Calculated properties

When Sn4Ga2S (space group C2/m, monoclinic) is calculated with PET-OMat-S (machine-learned potential) (remark: without LO-TO splitting), the top optical phonon is 185 cm⁻¹.

We ran DFT (PBEsol) on Na2InBiBr6 (space group R3) (remark: without LO-TO splitting) and found that its top optical phonon is 156 cm⁻¹.

We ran MACE-MPA-0 (machine-learned potential) on BeCdSi2As4 (space group I-4, tetragonal) (remark: without LO-TO splitting) and found that its top optical phonon is 439 cm⁻¹.

We ran DFT (PBEsol) on ordered Tl2Cd0.5Hg0.5SiS4 (space group P-42m, tetragonal) (remark: without LO-TO splitting) and found that its top optical phonon is 485 cm⁻¹.

We ran DFT (PBEsol) on VWFe4 (space group F-43m) (remark: without LO-TO splitting) and found that its top optical phonon is 374 cm⁻¹.

When C6F8O4 (space group P-1, triclinic) is calculated with HSE06+D3(BJ) (remark: without LO-TO splitting), the top optical phonon is 1863 cm⁻¹.

When Pd3In2 (space group P-3m1) is calculated with MACE-MPA-0 (machine-learned potential) (remark: without LO-TO splitting), the top optical phonon is 165 cm⁻¹.

When Cu2SiP2 (space group I-42d, tetragonal) is calculated with PET-OMAD-S (machine-learned potential) (remark: without LO-TO splitting), the top optical phonon is 522 cm⁻¹.

We ran DFT (r2SCAN) on Pu (space group Fddd, orthorhombic) (under biaxial strain of +3.6% in the (010) plane) (remark: doubtful; without LO-TO splitting) and found that its top optical phonon is 178 cm⁻¹.

We ran DFT (PBEsol) on an isolated sheet of PuI3 (remark: without LO-TO splitting) and found that its top optical phonon is 135 cm⁻¹.

When ordered Hf0.5Zr0.5O2 (space group P-4m2, tetragonal) (under biaxial strain of +2.4% in the (001) plane) is calculated with DFT (PBEsol) (remark: without LO-TO splitting), the top optical phonon is 638 cm⁻¹.

We ran DFT (LDA) on Fe2PtPdNi4 (space group P4/mmm, tetragonal) (remark: without LO-TO splitting) and found that its top optical phonon is 264 cm⁻¹.